First-principles data

With RPBE, we obtain for quartz-type GaPO<sub>4</sub> (+2% equibiaxial strain in (0001)) an electron effective mass of 0.54 m_e. With HSE06@PBE, we obtain for ordered MoSe<sub>0.5</sub>Te<sub>1.5</sub> [P3m1] (uniaxially strained by +2% along [0001], zero transverse strain) a calculated band gap of 1.10 eV. With GGA-PBEsol, we obtain for WSe<sub>3</sub> [P4/nmm] a volume of 33.5 Å³/atom. Calculations on Co<sub>3</sub>NiSi<sub>8</sub> [Cmmm] (-3% equibiaxial strain in (001)) with GGA-PBEsol yield a longest distance from Co to its first shell of neighbours of 2.297 Å and a strain normal to the (001) plane of 2.507 %.